First-principles data

1. HfPb (#221): DFT (PBE) (remark: without LO-TO splitting) highest-frequency Γ mode without LO–TO splitting 111 cm-1